Task: estimate the r2SCAN+rVV10 result for NiPRh (P4/nmm).
Answer: mean atomic volume 11.7 Å3/atom

Q: What does PBEsol give for CaMgF4 (P4/mmm)?
A: The mean atomic volume is 11.7 Å3/atom.

Task: estimate the r2SCAN result for Pb4SSeTe2 (C2/m).
Answer: mean atomic volume 31.3 Å3/atom

Task: estimate the HSE06 result for HgS3Zn2 (P21).
Answer: mean atomic volume 21.8 Å3/atom